DFT results

PBEsol on rescaled r2SCAN geometries gives the point defect O_i in Ni-Al compound NiAl in Pm-3m, #221 (most stable site, O taken from O2 gas) (remark: not checked against measurements) a solution energy (without zero-point energy) of -0.63 eV and a solution energy (with zero-point energy from r2SCAN) of -0.58 eV.
PBE0-D3(BJ) on r2SCAN+rVV10 geometries gives the reaction Si-O + H2 → Si-H + H-O of one molecule with one Si-O bond in Si2N2O glass (at one 1.65 Å bond picked as typical, with the attacked Si bonded to 1 O and 3 N, and the leaving O to 2 Si at an angle of 115° to the bond) (remark: the same calculation in r2SCAN+rVV10 missed its lab check on reaction energies; a learned potential made the glass; other bonds change too) a reaction energy (from the free gas and the empty glass, negative if favourable) of 2.08 eV.
r2SCAN+rVV10 predicts that an adsorbed Ru monomer on a pseudomorphic Ta double layer on Mo(110) (remark: not checked against measurements; the added element's arrangement is assumed) has a hopping diffusion barrier in the easiest direction of 0.616 eV.
r2SCAN-D4//ωB97X-D3(BJ) predicts that the gas-phase dissociative ionization e⁻ + ZnCl(hfac) → ZnCl + hfac⁺ (rearranged) + 2 e⁻ (hfac: hexafluoroacetylacetonato) (remark: not checked against measurements) has a thermochemical threshold energy at 0 K of 14.27 eV.
HSE06 on r2SCAN+rVV10 geometries gives Hf-substituted perovskite SrTiO3 (7 Hf on Ti sites per 8 formula units) (one quasi-random cell, stress-free) (remark: not checked against measurements) an energy relative to 0.125 perovskite SrTiO3 + 0.875 perovskite SrHfO3 of 38.1 meV per formula unit.
B2GP-PLYP-D3(BJ)//ωB97X-D3(BJ) gives the gas-phase dissociation BH(NH2) → B(NH2) + H (remark: not checked against measurements) a bond dissociation energy at 0 K of 3.02 eV.
GGA-PBEsol gives S on O's site in alpha-Al2O3 in R-3c (neutral) a distance from S to Al (the 2 nearest Al) of 2.09 Å, a stretching force constant between S and Al (the 2 nearest Al) of 15.7 eV/Å², a distance from S to Al (the 3rd to 4th nearest Al) of 2.18 Å and a stretching force constant between S and Al (the 3rd to 4th nearest Al) of 10.3 eV/Å².
r²SCAN predicts that the molybdenum silicide MoSi2 in I4/mmm, #139 (C11b structure, under a constant hydrostatic tension of 2 GPa, in tension along [100], other stresses relaxed, stress and strain counted from the hydrostatic state) has a strain enthalpy (at 1% tensile strain) of 1.6 meV/atom, a strain enthalpy (at 2.5% tensile strain) of 9.5 meV/atom, a strain enthalpy (at 5% tensile strain) of 36.4 meV/atom, a strain enthalpy (at 7.5% tensile strain) of 78.2 meV/atom, a strain enthalpy (at 10% tensile strain) of 132.7 meV/atom and a strain enthalpy (at 12.5% tensile strain) of 197.8 meV/atom.
ωB97X-D3(BJ) gives gaseous TaCl4Br⁻ (doublet, anion of: bromotetrachlorotantalum) a Hirshfeld charge on the Ta atom of 0.39 e, a least positive Hirshfeld charge on one Cl atom of -0.34 e, a most positive Hirshfeld charge on one Cl atom of -0.23 e, a Hirshfeld charge on the Br atom of -0.26 e, a Hirshfeld spin population on the Ta atom of 0.78 and a lowest Hirshfeld spin population on one Cl atom of 0.01.
r2SCAN ΔSCF gives the Ga_Si–H_i center in zincblende SiGe (an ordered alloy, charge 0, atom: Ga with 1 H at 1.70 Å and 3 Ge at 2.39 to 2.41 Å, part of the defect) (remark: such values missed their lab check, which had only other elements; one k-point can split like atoms by about 0.3 eV) a core-level Ga 2p binding-energy shift (relative to Ga on Si's site at charge -1) of 0.84 eV, an initial-state part of the Ga 2p shift (relative to Ga on Si's site at charge -1) of 0.77 eV and a final-state (screening) part of the Ga 2p shift (relative to Ga on Si's site at charge -1) of 0.07 eV.
RPBE on rescaled r2SCAN geometries gives the interstitial-interstitial N–O complex in Cu in Fm-3m, #225 (108-site supercell, 4.34 Å apart, sharing no host neighbours, N beside 6 Cu, O beside 6 Cu) (remark: not checked against measurements; may not be converged with the k-mesh) a binding energy (positive if they attract) of 0.010 eV.
optB88-vdW//rev-vdW-DF2 gives the loss of one H atom from adsorbed CH2CCHCCH to the Al/Rh-terminated RhAl(110) surface, leaving CH2CCHCC* and H* (remark: the same calculation in rev-vdW-DF2 missed its lab check) an activation barrier from the adsorbed reactant of 1.15 eV and an energy of the transition state relative to the gas-phase reactant of -1.96 eV.